Computed values

At the r²SCAN ΔSCF on r²SCAN+rVV10 geometries level, a C atom (bonded to 3 H and N) of intact adsorbed MeNH2 on bare Si(100), with buckled dimers (p(2×2)) (coverage 0.85 per nm²) shows a C 1s core-electron binding energy (CEBE) from the adsorbate-free substrate's vacuum level on a scale anchored to one measured line of 291.72 eV.
At the r²SCAN ΔSCF on r²SCAN+rVV10 geometries level, a C atom (in C6H15O3Si; bonded to 3 H and C; one of 3 alike) of the adsorbed product of the step O-H* + Si(OEt)4 → O-Si(OEt)3* + EtOH on amorphous SiO2 with 4.1 OH per nm² (coverage 0.69 per nm²) (remark: its lab check passed, but had no case like this; one small patch, and a learned potential made the glass; the surface is metastable, as it has a lower form; the product may have lower forms) shows a C 1s core-electron binding energy (CEBE) from the adsorbate-free substrate's vacuum level on a scale anchored to one measured line of 290.31 eV.
According to r²SCAN ΔSCF on r²SCAN+rVV10 geometries, a C atom (bonded to H and 2 C, and to 2 Ru of the surface; one of 2 alike) of intact adsorbed (2,4-dimethylpentadienyl)(ethylcyclopentadienyl)ruthenium on clean Ru(0001) (areal coverage of 0.99 per square nanometer) (remark: its lab check passed, but had no case like this; partly dissociated, with a bond stretched by over 18%) has a C 1s core-level binding energy (CLBE, Fermi-level reference, aligned to one measured peak) of 284.69 eV.
According to RPBE ΔSCF on r²SCAN+rVV10 geometries, a C atom (bonded to 3 H and N; one of 3 alike) of intact adsorbed NMe3 on bare, unpassivated (001) surface of the C54 polymorph of TiSi2 (areal coverage of 0.64 per square nanometer) (remark: its lab check passed, but had no case like this; the thin slab distorts; the surface is metastable, as it has a lower form) has a C 1s core-level binding energy (CLBE, Fermi-level reference, aligned to one measured peak) of 286.27 eV.
At the HSE06 ΔSCF on r²SCAN+rVV10 geometries level, a C atom (in C2F3O2; bonded to 2 O and C) of reacted CF3COOH (split into C2F3O2 (on Al) and H (on O)) on am-Al2O3 with a surface OH concentration of 7.2 per nm² (areal coverage of 0.90 per square nanometer) (remark: its lab check passed, but had no case like this; one small patch, and a learned potential made the glass; the surface is metastable, as it has a lower form; other products may be lower; less sure, as electrons probably drifted into a level that the hole pulls down) shows a C 1s core-electron binding energy (CEBE) from the adsorbate-free substrate's vacuum level on a scale anchored to one measured line of 294.90 eV.
At the PBEsol ΔSCF on r²SCAN+rVV10 geometries level, a C atom (bonded to F and 2 C, and to Co of the surface) of intact adsorbed hexafluorobutadiene on clean Co(0001) (areal coverage of 1.19 per square nanometer) (remark: its lab check passed, but had no case like this) shows a C 1s core-level binding energy (CLBE, Fermi-level reference, aligned to one measured peak) of 286.27 eV.
According to PBEsol ΔSCF on r²SCAN+rVV10 geometries, a C atom (bonded to H and 2 C; one of 2 alike) of intact adsorbed Pt(MeCp)Me3 on bare Pnma-NiSi(010) (shortest cell edge along b) (areal coverage of 0.89 per square nanometer) (remark: its lab check passed, but had no case like this; the thin slab distorts; the surface is metastable, as it has a lower form; partly dissociated, with a bond stretched by over 18%; at best metastable, as a reacted form is lower) has a C 1s core-level binding energy (CLBE, Fermi-level reference, aligned to one measured peak) of 284.00 eV.
At the r²SCAN ΔSCF on r²SCAN+rVV10 geometries level, a C atom (bonded to 2 C and F; one of 2 alike) of gaseous hexafluorobutadiene (C4F6) (free molecule) shows a C 1s CEBE (vs. vacuum, calibrated to one measured line) of 294.16 eV, a C 1s CLS relative to C coordinated to 4 H in an isolated CH4 molecule of 3.32 eV, an initial-state term of ΔE_B(C 1s) relative to C attached to 4 H in CH4 gas of 4.12 eV and a C 1s final-state shift (screening part only) vs. C bonded to 4 H in CH4(g) of -0.80 eV.
At the r²SCAN ΔSCF on r²SCAN+rVV10 geometries level, a C atom (bonded to 3 H and Si; one of 3 alike) of intact adsorbed SiMe3(OEt) on amorphous HfO2 with 6.7 OH per nm² (coverage 0.84 per nm²) (remark: its lab check passed, but had no case like this; one small patch, and a learned potential made the glass) shows a C 1s core-electron binding energy (CEBE) from the adsorbate-free substrate's vacuum level on a scale anchored to one measured line of 288.81 eV.
At the PBEsol ΔSCF on r²SCAN+rVV10 geometries level, a C atom (bonded to 3 H and Si; one of 2 alike) of intact adsorbed SiMe2(NMe2)2 on clean Ir(111) (areal coverage of 0.98 per square nanometer) (remark: its lab check passed, but had no case like this; the hole is probably overscreened in this small cell) shows a C 1s core-level binding energy (CLBE, Fermi-level reference, aligned to one measured peak) of 284.32 eV.
According to PBEsol ΔSCF on r²SCAN+rVV10 geometries, a C atom (bonded to H, 2 C and Ru, and to Mo of the surface; C-C 1.42 to 1.51 Å, C-Ru 2.23 Å, C-surface Mo 2.19 Å) of intact adsorbed (benzene)(1,3-cyclohexadiene)ruthenium on clean Mo(110) (areal coverage of 0.89 per square nanometer) (remark: its lab check passed, but had no case like this; partly dissociated, with a bond stretched by over 18%) has a C 1s core-level binding energy (CLBE, Fermi-level reference, aligned to one measured peak) of 284.95 eV.
According to RPBE ΔSCF on r²SCAN+rVV10 geometries, a C atom (bonded to 3 H and C; C-C 1.52 Å) of intact adsorbed GaEt3 on pristine RuAl (110) facet (areal coverage of 1.00 per square nanometer) (remark: its lab check passed, but had no case like this; partly dissociated, with a bond stretched by over 18%; at best metastable, as a reacted form is lower) has a C 1s core-level binding energy (CLBE, Fermi-level reference, aligned to one measured peak) of 284.41 eV.
According to PBEsol ΔSCF on r²SCAN+rVV10 geometries, a C atom (in C3H9Si; bonded to 3 H and Si; one of 3 alike) of the adsorbed product of the step O-H* + SiMe3(NMe2) → O-SiMe3* + HNMe2 on (0001)-oriented β-Si3N4 with surface concentrations of 6.0 × 10¹⁴ OH/cm² and 6.0 × 10¹⁴ NH/cm² (areal coverage of 0.67 per square nanometer) (remark: its lab check passed, but had no case like this; the surface is metastable, as it has a lower form; the product may have lower forms) has a C 1s core-electron binding energy (CEBE) from the adsorbate-free substrate's vacuum level on a scale anchored to one measured line of 289.67 eV.
At the PBEsol ΔSCF on r²SCAN+rVV10 geometries level, a C atom (in C6H18HfN3; bonded to 3 H and N; C-N 1.47 Å) of the adsorbed product of the step O-H* + Hf(NMe2)4 → O-Hf(NMe2)3* + HNMe2 on am-InGaZnO4 with a surface OH concentration of 6.9 per nm² (areal coverage of 0.86 per square nanometer) (remark: its lab check passed, but had no case like this; one small patch, and a learned potential made the glass; the surface is metastable, as it has a lower form; the product may have lower forms) shows a C 1s core-electron binding energy (CEBE) from the adsorbate-free substrate's vacuum level on a scale anchored to one measured line of 290.67 eV.
At the r²SCAN ΔSCF on r²SCAN+rVV10 geometries level, a C atom (bonded to H, 2 C and Ru; C-C 1.45 to 1.46 Å, C-Ru 2.09 Å) of intact adsorbed Ru(EtCp)2 on clean Rh(111) (areal coverage of 1.01 per square nanometer) (remark: its lab check passed, but had no case like this; partly dissociated, with a bond stretched by over 18%) shows a C 1s core-level binding energy (CLBE, Fermi-level reference, aligned to one measured peak) of 284.08 eV.
At the r²SCAN ΔSCF on r²SCAN+rVV10 geometries level, a C atom (in C4H4; bonded to H and 2 C, and to W of the surface) of reacted thiophene (split into C4H4 (on W) and S (on W)) on clean W(110) (areal coverage of 0.88 per square nanometer) (remark: its lab check passed, but had no case like this; other products may be lower) shows a C 1s core-level binding energy (CLBE, Fermi-level reference, aligned to one measured peak) of 284.06 eV.
According to RPBE ΔSCF on r²SCAN+rVV10 geometries, a C atom (bonded to 3 H and C) of intact adsorbed EtSH on clean CoSi2(111) with the surface stacking sequence Si/Co/Si (areal coverage of 0.91 per square nanometer) (remark: its lab check passed, but had no case like this; the hole is probably overscreened in this small cell; a charge-transfer final state, so the main line may lie higher) has a C 1s core-level binding energy (CLBE, Fermi-level reference, aligned to one measured peak) of 285.45 eV.